First-principles data

Cs$_{2}$CrBr$_{2}$Cl$_{2}$ [Cmce] by r²SCAN+U+rVV10 => net moment 0.57 μB per atom
Co$_{2}$Rh$_{7}$ [P$\bar{3}$1m] by DFT (r2SCAN) => net moment 0.00 μB per atom
Cs$_{2}$CuPu$_{3}$O$_{12}$ [P$\bar{1}$] by r²SCAN+U => net moment 0.28 μB per atom
Ti$_{6}$Sb$_{2}$N [P$\bar{3}$m1] by DFT (r2SCAN) => net moment 0.03 μB per atom
RuBrCl6 [C2/c] by r²SCAN+rVV10 => net moment 0.00 μB per atom
FeNi$_{2}$Au [I4/mmm] by DFT (r2SCAN) => net moment 1.10 μB per atom
KPu$_{4}$Cl$_{12}$ [Im$\bar{3}$] by r²SCAN+U => net moment 1.24 μB per atom
Mn$_{5}$Si$_{4}$O$_{14}$ [P$\bar{1}$] by r²SCAN+U => net moment 0.00 μB per atom
TaVBr6 [P-31m] by r²SCAN+U+rVV10 => net moment 0.00 μB per atom
Ra$_{3}$MnO$_{5}$ [I4/mcm] by r²SCAN+U => net moment 0.00 μB per atom
NbO$_{2}$ [P2$_{1}$/c] by DFT (r2SCAN) => net moment 0.00 μB per atom
MoCrIr$_{2}$ [I4/mmm] by DFT (r2SCAN) => net moment 0.00 μB per atom
MnSb$_{4}$SeS$_{6}$ [C2/m] by r²SCAN+rVV10 => net moment 0.00 μB per atom
Hf$_{3}$Fe$_{8}$Si [R3m] by DFT (r2SCAN) => net moment 1.31 μB per atom
PaZrMoO6 [P-31c] by r²SCAN+U => net moment 0.00 μB per atom
PdAu$_{2}$F$_{8}$ [P2$_{1}$/c] by DFT (r2SCAN) => net moment 0.00 μB per atom
Mn$_{3}$CoAl$_{4}$ [P4/mmm] by DFT (r2SCAN) => net moment 0.29 μB per atom
RbPuVF$_{6}$ [Imma] by r²SCAN+U => net moment 0.00 μB per atom
CsKP [P$\bar{3}$m1] by r²SCAN+rVV10 => net moment 0.02 μB per atom
Ba$_{5}$Mg$_{2}$Zn [Pbam] by DFT (r2SCAN) => net moment 0.00 μB per atom
Mn$_{4}$Ni$_{15}$Sb [P4/mmm] by DFT (r2SCAN) => net moment 1.15 μB per atom
Ta$_{3}$Fe$_{4}$Ga [R$\bar{3}$m] by DFT (r2SCAN) => net moment 0.00 μB per atom
KFe(SO$_{5}$)(SO$_{4}$) [P2$_{1}$/m] by r²SCAN+U => net moment 0.00 μB per atom
Fe4Ni5Pt2 [C2/m] by DFT (r2SCAN) => net moment 1.47 μB per atom